SSe₂Sn₂ in No. 71 by r²SCAN+rVV10 -> density of states at the Fermi level with spin-orbit coupling 0.34 per eV per atom